At the RPBE on rescaled r2SCAN geometries level, cleavage fracture on a (100) plane decorated with S_Mo substitutional defects in molybdenum (Mo) (No. 229) (2.52 S per nm² or 1 per 4 primitive cells of the plane, neutral cell, cut between atomic planes 1.58 Å apart) (remark: not checked against measurements; may be of another magnetic state) shows a relaxed work of separation W$_{sep}$ (both surfaces combined) of 4.86 J/m².